Simulation summary

Q: What does r²SCAN+rVV10 with HSE06 band edges give for B-site Ir in h-boron nitride in P6₃/mmc (dopant-favourable growth limit, (Δμ_Ir, Δμ_B) = (0, -1.77) eV with respect to the elements) (remark: not converged with the cell's size; not checked against measurements)?
A: The defect formation energy ΔH_D,q (q = +1, E_F = E_V) is 5.09 eV, the defect formation energy ΔH_D,q (q = 0, E_F = E_V) is 6.68 eV, the defect formation energy ΔH_D,q (q = -1, E_F = E_V) is 10.48 eV and the formation energy (E_F = E_g/2) is 6.68 eV.

Task: estimate the r²SCAN with HSE06 band edges result for Pb-site Mo in PZT 50/50 in R3m (Wyckoff site 3a, coordination number 9 with O ligands, mean distance 2.77 Å, optimal growth conditions for this dopant, elemental-referenced chemical potentials -1.9 eV (Mo) and 0 eV (Pb)) (remark: a lower state may be missing; not checked against measurements).
Answer: defect formation energy ΔH_D,q (q = -2, E_F = E_V) 10.17 eV, defect formation energy ΔH_D,q (q = -3, E_F = E_V) 13.63 eV, defect formation energy ΔH_D,q (q = -4, E_F = E_V) 17.10 eV and formation energy (E_F = E_g/2) 2.35 eV

Task: estimate the r²SCAN+rVV10 with HSE06 band edges result for Ge-site Hf in rhombohedral germanium telluride (dopant-favourable growth limit, (Δμ_Hf, Δμ_Ge) = (-2.86, 0) eV with respect to the elements) (remark: not checked against measurements).
Answer: defect formation energy ΔH_D,q (q = +2, E_F = E_V) 1.14 eV and formation energy (E_F = E_g/2) 1.86 eV

Q: What does r²SCAN with HSE06 band edges give for Mo at an interstitial site in polar orthorhombic hafnium oxide in Pca2₁ (best-case growth conditions for incorporation, μ_Mo = 0 eV with the elemental standard state as zero) (remark: a lower state may be missing; an unsure finite-size correction; not checked against measurements)?
A: The defect formation energy ΔH_D,q (q = +6, E_F = E_V) is -7.93 eV, the defect formation energy ΔH_D,q (q = +5, E_F = E_V) is -6.92 eV and the defect formation energy ΔH_D,q (q = +4, E_F = E_V) is -5.50 eV.